Computed values

Q: What does GGA-PBEsol give for AlBSF4 in F-43m?
A: The formation energy from the elements is -1.75 eV per atom.

Task: estimate the SevenNet-l3i5 (machine-learned potential) result for Zr2HfCN2 in P3m1.
Answer: frequency of the lowest Γ-point optical mode (negative values denote imaginary frequencies) 69.70 cm^-1

Task: estimate the HSE06@PBE result for Sb2Se2Te in R3m (biaxially strained by -1% in the (0001) plane) (remark: doubtful: the step to a band edge, which was taken from another method's bands, may not hold here).
Answer: computed VBM–CBM gap 0.27 eV

Q: What does TASK give for NbO8ScSi2 in I-4m2?
A: The electron band mass is 2.44 m₀.

Q: What does r²SCAN give for AsCl2HfK in P-6m2 (remark: doubtful)?
A: The electron band mass is 1.19 m₀.

Q: What does GGA-PBEsol give for ordered SnS0.25Se0.75 in P4/mmm?
A: The volume per atom is 25.5 Å3/atom.

Task: estimate the PET-OMAD-S (machine-learned potential) result for ordered Ta0.5Nb0.5N in Cm.
Answer: formation energy from the elements -1.29 eV per atom

Q: What does GGA-PBEsol give for Pb3Y in Pm-3m (remark: doubtful: the k-mesh, or the interpolation on it, may be too coarse)?
A: The density of states within about 0.2 eV of the Fermi energy is 0.510 states/eV per atom and the ⟨v_F⟩ is 6.109 10⁵ m/s.